Calculated properties

lithium tellurate [P4122]
functional: r²SCAN
mean Li Bader volume: 3.1 Å3
mean Te Bader volume: 8.8 Å3
mean O Bader volume: 15.2 Å3